DFT-HSE06 run on monoclinic ZrO2 (P21/c), La on Zr's site next to a vacancy of O, charge 0, spin 1/2, on the O site with 3 Zr at a mean 2.09 Å, about C1 symmetry, nucleus: Zr with 6 O at 2.03 to 2.28 Å, with the most spin (remark: not checked against measurements; the sign means little, as η is near 1) finished: ⁹¹Zr quadrupole coupling constant CQ = 45.9 MHz, ηQ = 0.91